Computed values

vanadium trialuminide (Al3V) (I4/mmm), off-center Cl on the Al site, the 4d Al site, D022 structure by r²SCAN + defect scattering theory (remark: not checked against measurements; only the initial slope, as a whole at.% may add far less; it's magnetic in only some functionals) -> isotropic average of the dilute-limit defect resistivity per at.% 280 μΩ cm per at.%, residual resistivity increase per at.% of defects along [100], dilute limit 310 μΩ cm per at.%, c-axis residual resistivity per atomic percent in the dilute limit 221 μΩ cm per at.%
gas-phase dissociative electron attachment e⁻ + BH2(OiPr) → BH2 + OiPr⁻ by PBE0-D3(BJ)//ωB97X-D3(BJ) (remark: not checked against measurements) -> thermochemical reaction threshold ΔE(0 K) 4.25 eV
clean tungsten (110) surface, reaction [O]* + Hf(NMe2)4 → NMe2* + [O]Hf(NMe2)3 (Hf(NMe2)4 = tetrakis(dimethylamido)hafnium) at a full inhibitor layer of butanoic acid (bound by nPrCOOH → C4H7O* + O* + ½ H2; 4.0 per nm²), 1.48 nm² cell, gas at 10 Pa by transition-state theory on rev-vdW-DF2//r²SCAN+rVV10 (remark: not checked against measurements; an upper limit; from a constrained structure, not a true saddle; the true top may be higher; with estimated vibrations) -> log10 of the forward rate constant from the adsorbed state (s⁻¹) at 250 °C -11.4
Pca2_1 HfO2 (111) slab in vacuum (5 cation layers), polar axis c, in-plane lattice relaxed, with areas as cut, bare by LDA on r²SCAN+rVV10 geometries (remark: not checked against measurements) -> bulk energy difference ΔE, parent phase minus monoclinic (P21/c) phase 48.6 meV per cation, E_vac at the face with positive polarisation charge referenced to E_vac at the face with negative polarisation charge -2.17 eV
one Fe atom on free-standing graphene with a six-atom hole (one ring) whose 6 rim atoms each carry one H by r²SCAN+rVV10 (remark: this method missed its lab check) -> binding strength at the deepest site, measured from the isolated atom (positive if bound) 1.08 eV, energy at the most stable site relative to bulk Fe 3.80 eV, ΔE_min (ref. adatom on pristine sheet) -0.42 eV
reaction Ni(acac)* → Ni* + acac* on Al/Ni-terminated NiAl(110) precovered with 6.4 O per nm², 0.94 nm² cell, acac: acetylacetonate by rev-vdW-DF2 (remark: this method puts whole depositions too far uphill; the surface itself rearranges; the search may have missed a lower arrangement of the layer) -> reaction energy at infinite separation of the adsorbed species 0.28 eV
clean copper (111) surface, reaction [C4H8S]H* + RuO4 → [C4H8S]ORuO2(OH)* at a full inhibitor layer of butanethiol (bound by BuSH → C4H9S* + ½ H2; 6.1 per nm²), 1.48 nm² cell, gas at 10 Pa by transition-state theory on r²SCAN+rVV10 (remark: not checked against measurements; an unconfirmed saddle; the adsorbed precursor is ionized, so this holds only at about one per cell; with estimated vibrations) -> log10(net TOF / s⁻¹) at 150 °C, without competing reactions -4.3, log10(net TOF / s⁻¹) at 250 °C, without competing reactions -3.3, log10(net TOF / s⁻¹) at 350 °C, without competing reactions -2.8
amorphous SiO2 with 4.1 OH per nm², reaction O-H* + Ru(acac)3 → O-Ru(acac)2* + Hacac (Ru(acac)3 = tris(acetylacetonato)ruthenium) at a full inhibitor layer of acetic acid (bound by AcOH + OH* → C2H3O2* + H2O; 3.4 per nm²), 1.45 nm² cell, gas at 10 Pa by transition-state theory on optB88-vdW//r²SCAN+rVV10 (remark: not checked against measurements; an unconfirmed saddle; one patch of a glass that a learned potential made; the slab has a lower form; with estimated vibrations) -> base-10 logarithm of the reverse rate coefficient in s⁻¹ at 250 °C 7.6, decadic logarithm of the reaction probability per incident molecule at 250 °C -17.1
amorphous 4:2:3 indium-gallium-zinc oxide, O atom (bonded to 1 In, 1 Ga and 1 Zn at 1.81 to 2.01 Å), defect-free, quenched sample 1 by HSE06 on r²SCAN geometries (remark: such values missed their lab check; a learned potential made the glass) -> ¹⁷O QCC (C_Q) 5.92 MHz
Σ17(410) coincidence site lattice boundary between fcc gold grains tilted symmetrically about [001] by r2SCAN meta-GGA (remark: this method missed its lab check) -> grain boundary energy 0.421 J m-2, interface excess volume per area 0.34 Å
surface reaction CH3CCHC_ads → CH2CCHC_ads + H_ads on CoSi2(110), Co/Si termination by harmonic transition-state theory on rev-vdW-DF2 (remark: this method missed its lab check on barriers) -> log10(k_f/s⁻¹) at 200 °C 8.4, log10(k_f/s⁻¹) at 300 °C 9.1, log10(k_f/s⁻¹) at 400 °C 9.6, log10 k_b (s⁻¹ per site, unit coverages) at 300 °C 10.6
C (Fd-3m), Al on C's site, charge +1, 2 unpaired electrons, no free-carrier scattering, 1e20 defects/cm³ by r²SCAN + T-matrix and Boltzmann transport (remark: this method missed its lab check on dopants that give free carriers; leaves out scattering by the defect's spin or reorientation; rough, as its spin state depends on the k-points; sensitive to a small gap between the defect's levels) -> average phonon-defect scattering rate at 4 THz due to the mass difference only 0.071 ns⁻¹, average phonon-defect scattering rate at 6 THz due to the mass difference only 0.42 ns⁻¹, average phonon-defect scattering rate at 8 THz due to the mass difference only 1.6 ns⁻¹, average phonon-defect scattering rate at 12 THz due to the mass difference only 18 ns⁻¹, average phonon-defect scattering rate at 16 THz due to the mass difference only 95 ns⁻¹, average phonon-defect scattering rate at 24 THz due to the mass difference only 56 ns⁻¹
oxygen interstitial (O_i) in amorphous In-Zn oxide with In:Zn = 1:1, charge 0, as a peroxide ion, with O bonded to In at 2.19 Å, In at 2.23 Å, In at 2.30 Å, and O bonded to Zn at 1.99 Å, In at 2.27 Å by r2SCAN meta-GGA (remark: a learned potential made the glass) -> d_O–O 1.478 Å, highest harmonic vibrational frequency of the defect atoms (host fixed) 877 cm^-1, average partial charge of that oxygen from Bader analysis -0.71 e
chlorine-covered Si(001) with a (2×1) reconstruction, reaction AsH3(g) + Cl* → AsH2* + HCl(g) (exchange with a surface group; the two bonds swap partners) at a surface Ge atom next to Si, 2.36 nm² cell by HSE06-D3(BJ)//r²SCAN+rVV10 with a CCSD(T) cluster correction (remark: not checked against measurements; includes a rearrangement after desorption) -> overall barrier height including desorption, max(E_j − E_i) over all states i and later states j 0.96 eV
GaAs (F-43m), coherent twin boundary on (111), a rotation twin, with 2×10²⁰ free holes per cm³ by r2SCAN meta-GGA -> dilatation normal to the fault plane 0.023 Å
clean monoclinic ZrO2(-111) slab, F atom (bonded to Zr of the surface) of reacted HF (split into F (on Zr) and H (on O)), coverage 0.75 per nm² by r²SCAN+rVV10 (remark: other products may be lower) -> length of the F-Zr bond to the substrate 2.05 Å, vertical distance above the highest heavy atom of the adsorbate-free surface 0.3 Å